DFT results

## CaBiO3 (R3)
DFT-r2SCAN results
Bi 6s PDOS per atom integrated over occupied states: 1.4
occupied Bi 6s band center relative to the valence band maximum: -8.86 eV
Bi 6p PDOS per atom integrated over occupied states: 1.2
occupied Bi 6p band center relative to the valence band maximum: -4.02 eV
O 2p PDOS per atom integrated over occupied states: 5.1
occupied O 2p band center relative to the valence band maximum: -2.41 eV

## tetragonal cobalt chromium nitride Co3CrN4 (I-42m, No. 121)
DFT-r2SCAN results
magnetization M: 0.1 μB per atom